Computed values

Al6Eu2MgZn (space group C222, No. 21) was studied in PET-OMat-S (machine-learned potential), where its cell volume per atom equals 21.7 A^3/atom.
Within LDA, ordered Hf0.875Ti0.125C (space group C2/m, No. 12) is found to have a near-Fermi-level density of states (DOS, window half-width ≈ 0.4 eV) of 0.148 states/eV per atom.
P2PbSe6Sn2 (space group P-3, No. 147) was studied in TM (remark: doubtful: the cell isn't fully relaxed), where its theoretical bandgap equals 0.35 eV.
Within HISS, F3Li2Rb (100) (space group I4/mmm, No. 139) (3.9 Å film) is found to have a theoretical bandgap of 8.43 eV.
Zn_Au (q = 0) (site 5 of 5) in AgAu12Zn3 (space group P4/mmm, No. 123) (32-atom cell) was studied in r2SCAN, where its average nearest-neighbor outward relaxation at the defect site equals -0.052 Å and its largest displacement of a host atom equals 0.281 Å.
Within PBEsol, In3P2Sb (space group Cm, No. 8) is found to have an E_f of -0.11 eV per atom.
Within TM, marcasite-type ruthenium dinitride (100) (6.1 Å film) (remark: doubtful: it includes the strain energy of another functional's geometry) is found to have a surface energy of 2.86 J/m².
The (110) surface of KTiPSe5 (space group C2/m) (13.5 Å film) was studied in HISS, where its theoretical minimum vertical band gap equals 2.265 eV.
Within r2SCAN, a (001) film of In2PdZr (about 10 Å thick (on the ordered crystal's own axes), with Al for the outermost In) is found to have a WF of 4.17 eV.
Within r²SCAN+SOC, Pt_Pd (q = 0) (site 3 of 4) in Nb2Pd9Pt (space group P4/mmm, No. 123) (24-atom cell, from the pure elements) (remark: doubtful: it includes the strain energy of another functional's geometry) is found to have a defect formation enthalpy ΔH_f of -0.38 eV.
Within r²SCAN+rVV10, Sn4Ge5Si7 (space group P3m1) is found to have a theoretical E_LUMO − E_HOMO of 0.000 eV.
Al2Ca2Ga (010) (space group C2/m, No. 12) (6.7 Å film) was studied in HSE03, where its theoretical bandgap equals 0.00 eV.